First-principles data

1. adsorbed HF on the Mo–Si-terminated t-MoSi2(110) surface (t = tetragonal): rev-vdW-DF2 (remark: this method missed its lab check on binding energies) Gibbs free energy change on adsorption (harmonic) at 200 °C and 10 Pa 0.63 eV, Gibbs free energy change on adsorption (harmonic) at 300 °C and 10 Pa 0.83 eV, Gibbs free energy change on adsorption (harmonic) at 400 °C and 10 Pa 1.03 eV